Computed values

Task: estimate the r2SCAN+D3(BJ) result for Au₂BaO₄ in I4₁/a.
Answer: E_form -1.23 eV/atom

Q: What does DFT-PBEsol give for Al6As5Sb in P-4m2?
A: The E_form is -0.37 eV/atom.

Task: estimate the r2SCAN+SOC result for Ga₂MoTi₂ in C2/m.
Answer: E_form -0.34 eV/atom

Task: estimate the DFT (r2SCAN) result for FeCaOS in Cmc2₁.
Answer: E_form -1.91 eV/atom

Q: What does MACE-MPA-0 (machine-learned potential) give for IrRu₂Si₃ in P4/mmm?
A: The E_form is -0.54 eV/atom.

Q: What does hybrid DFT (HSE06) give for LiBiTi2O6 in P4mm?
A: The E_form is -2.53 eV/atom.

Q: What does DFT (r2SCAN) give for W3MoRu2 in Cmmm?
A: The E_form is 0.19 eV/atom.

Q: What does hybrid DFT (HSE06) give for BiLaNa₂TeS₃ in Pm (remark: doubtful: it includes the strain energy of another functional's geometry)?
A: The E_form is -1.33 eV/atom.

Task: estimate the WC result for Cu₂MgS₂Se in I4̄m2.
Answer: E_form -0.49 eV/atom

Task: estimate the r2SCAN+SOC result for silver tetraiodozincate in I4̄.
Answer: E_form -0.61 eV/atom

Q: What does hybrid DFT (HSE06) give for Ti3Ta2Zn in Cmmm (remark: doubtful: it includes the strain energy of another functional's geometry)?
A: The E_form is 0.04 eV/atom.

Q: What does DFT-PBEsol give for Pt₃MnO₆ in Cmmm (remark: not the ground state)?
A: The E_form is -0.76 eV/atom.

Q: What does DFT-PBEsol give for Ga₂ZnBaGe in I4̄m2?
A: The E_form is -0.40 eV/atom.

Task: estimate the DFT (r2SCAN) result for ZrHf₂S₂Se₄ in C2/m (remark: doubtful: it includes the strain energy of another functional's geometry).
Answer: E_form -1.65 eV/atom

Q: What does DFT-PBEsol give for BaCd₂P₂ in I4/mmm?
A: The E_form is -0.54 eV/atom.

Q: What does PET-OMAD-S (machine-learned potential) give for AgCa₂SrN in P4/mmm?
A: The E_form is -0.53 eV/atom.